DFT results

crystal, space group, method, result
W5Mo4, I4/mmm, r2SCAN meta-GGA, "rms Fermi velocity 8.59 10⁵ m/s; Drude plasma frequency for E ∥ a 7.18 eV; ωp,b 7.18 eV; c-axis plasma frequency 7.59 eV"
Sc6CoNi2, Immm, r2SCAN meta-GGA, magnetic moment 0.00 μB per atom